Simulation summary

crystal  space group  case  theory  remark  binding energy (positive if they attract) (La_Hf(0) + Mg_Hf(+1) → La_Hf–Mg_Hf(+1)) [eV]
HfO2  Pca21  La on Hf's site next to Mg on Hf's site  r2SCAN meta-GGA  the host may rearrange around La_Hf–Mg_Hf(+1); the host may rearrange around Mg_Hf(+1)  1.08